Relaxed structures from a DFT study of Rh on Al's site in Ga7AlAs8 (F-43m)

They can include metastable forms and reference structures, such as a clean host or a free molecule. Learned potentials proposed many of the starting structures, and made any amorphous part.

A periodic cell (Al3As32Ga28Rh, net moment 2 μB), relaxed in DD-RSH-CAM:
64
Lattice="0 11.3396 0 -11.3396 0 0 0 0 11.3396" pbc="T T T"
Al -0.001 5.676 0.008
Al -5.66 11.335 0.007
As -7.071 1.438 1.428
As -1.412 1.422 1.413
As -9.897 4.265 1.428
As -4.238 4.269 1.415
As -7.067 7.098 1.415
As -1.418 7.082 1.405
As -9.914 9.924 1.413
As -4.254 9.917 1.404
Ga -8.497 0.009 2.832
Ga -11.326 2.84 2.832
Ga -0.006 8.507 2.817
Ga -2.828 11.329 2.817
Ga -5.629 2.864 2.863
Ga -8.47 5.706 2.864
Ga -2.843 5.697 2.852
Ga -5.639 8.493 2.852
As -4.238 1.4 4.248
As -1.414 4.254 4.239
As -9.934 7.098 4.249
As -7.081 9.922 4.239
As -1.411 9.923 4.243
As -9.917 1.419 4.256
As -7.048 4.286 4.329
As -4.301 7.034 4.292
Ga -2.845 8.49 5.637
Ga -8.502 2.834 5.688
Ga -2.799 2.806 5.654
Rh -5.682 5.654 5.725
Ga 0 5.666 5.663
Ga -8.528 8.537 5.655
Ga -5.67 11.335 5.664
Al 0 11.335 5.653
As -4.268 4.204 7.02
As -7.131 7.068 7.02
As -7.082 1.41 7.091
As -1.394 1.399 7.09
As -9.926 4.255 7.092
As -1.422 7.089 7.071
As -9.937 9.942 7.091
As -4.247 9.913 7.071
Ga -8.501 0.002 8.508
Ga -11.333 2.834 8.508
Ga -5.653 2.826 8.497
Ga -8.51 5.684 8.497
Ga -2.857 5.668 8.46
Ga -5.669 8.479 8.46
Ga 0 8.499 8.501
Ga -2.837 11.336 8.501
As -9.913 1.422 9.931
As -4.255 1.403 9.932
As -7.08 4.256 9.898
As -1.421 4.26 9.912
As -9.934 7.08 9.932
As -4.259 7.078 9.902
As -7.076 9.914 9.914
As -1.417 9.92 9.917
Ga -11.337 0 11.336
Ga -8.487 2.849 11.334
Ga -2.835 2.837 11.333
Ga -5.671 5.665 11.33
Ga -8.501 8.499 11.333
Ga -2.837 8.498 11.326

A periodic cell (Al3As32Ga28Rh, charge -1, net moment 3 μB), relaxed in DD-RSH-CAM:
64
Lattice="0 11.3396 0 -11.3396 0 0 0 0 11.3396" pbc="T T T"
Al -0.005 5.673 0.004
Al -5.662 11.331 0.003
As -7.083 1.41 1.399
As -1.415 1.421 1.417
As -9.925 4.253 1.398
As -4.247 4.254 1.421
As -7.083 7.088 1.422
As -1.413 7.083 1.412
As -9.916 9.92 1.416
As -4.253 9.923 1.412
Ga -8.497 0.001 2.836
Ga -11.334 2.84 2.837
Ga -5.685 2.841 2.835
Ga -8.495 5.65 2.836
Ga -11.338 8.501 2.835
Ga -2.835 11.338 2.835
Ga -2.852 5.7 2.85
Ga -5.637 8.483 2.85
As -4.249 1.424 4.25
As -7.076 4.259 4.248
As -1.423 4.255 4.247
As -9.912 7.087 4.249
As -7.081 9.912 4.247
As -9.933 1.402 4.256
As -4.285 7.051 4.284
As -1.413 9.924 4.253
Ga -8.493 2.843 5.634
Ga -2.851 8.484 5.636
Ga -2.835 2.842 5.684
Rh -5.689 5.646 5.687
Ga -11.336 5.669 5.665
Ga -8.495 8.5 5.685
Ga -5.667 11.338 5.665
Al -0.004 11.332 5.662
As -7.078 1.433 7.077
As -1.401 1.409 7.082
As -9.903 4.258 7.078
As -4.249 4.261 7.075
As -7.075 7.087 7.074
As -1.421 7.087 7.08
As -9.926 9.936 7.083
As -4.247 9.914 7.08
Ga -8.493 0.012 8.492
Ga -2.837 0.001 8.498
Ga -11.325 2.843 8.491
Ga -5.635 2.844 8.491
Ga -8.491 5.702 8.491
Ga -2.836 5.652 8.493
Ga -11.334 8.498 8.497
Ga -5.684 8.5 8.493
As -9.919 1.417 9.918
As -4.258 1.403 9.932
As -7.078 4.259 9.903
As -1.401 4.253 9.924
As -9.933 7.077 9.933
As -4.25 7.086 9.912
As -7.083 9.935 9.924
As -1.416 9.918 9.914
Ga -8.492 2.843 11.323
Ga -2.836 2.837 11.334
Ga -5.667 5.67 11.337
Ga -8.498 8.499 11.334
Ga -2.835 8.501 11.336
Ga -11.338 11.338 11.337

A periodic cell (Al3As32Ga28Rh, charge -1, atomic moments summing to 0.7 μB), relaxed in r2SCAN:
64
Lattice="0 11.3396 0 -11.3396 0 0 0 0 11.3396" pbc="T T T"
Ga -8.506 2.832 0.005
Ga -2.843 2.837 0.001
Ga -5.678 5.668 0.004
As -7.08 1.432 1.433
As -1.421 1.42 1.417
As -9.932 4.252 1.409
As -4.252 4.264 1.429
As -7.088 7.093 1.424
As -1.395 7.105 1.394
As -9.919 9.925 1.417
As -4.247 9.949 1.4
Ga -2.844 0.017 2.839
Ga -0.007 2.839 2.839
Ga -8.499 5.655 2.841
Ga -2.825 5.721 2.818
Ga -5.622 8.502 2.821
Ga 0 8.514 2.835
Ga -8.499 11.338 2.842
Ga -5.697 2.905 2.886
As -9.937 1.405 4.247
As -1.436 4.267 4.249
As -9.928 7.081 4.248
As -4.229 7.106 4.22
As -7.072 9.904 4.247
As -1.405 9.95 4.245
As -4.269 1.441 4.264
As -7.096 4.336 4.352
Ga -8.508 2.844 5.64
Rh -5.618 5.724 5.622
Ga -2.83 8.502 5.615
Ga -5.679 0.003 5.676
Al 0.001 0.003 5.661
Ga -2.906 2.915 5.688
Ga -0.007 5.669 5.676
Ga -8.444 8.432 5.666
As -7.091 1.437 7.086
As -1.446 1.437 7.069
As -9.927 4.242 7.087
As -4.373 4.346 7.108
As -7.042 6.922 7.066
As -1.43 7.093 7.082
As -9.898 9.899 7.068
As -4.25 9.905 7.07
Ga -2.845 -0.001 8.494
Ga -5.654 2.841 8.512
Ga -0.01 2.832 8.495
Ga -8.521 5.661 8.518
Ga -2.845 5.659 8.498
Ga -5.666 8.445 8.46
Ga 0.001 8.504 8.495
Ga -8.496 11.335 8.488
As -9.92 1.412 9.913
As -4.251 1.404 9.931
As -7.094 4.243 9.927
As -1.412 4.25 9.926
As -9.934 7.095 9.928
As -4.249 7.083 9.93
As -7.078 9.907 9.899
As -1.42 9.925 9.915
Al -5.665 0.003 11.335
Ga 0.001 0.002 11.335
Al 0.001 5.681 11.333
Ga -8.501 8.505 11.334
Ga -2.836 8.514 11.338
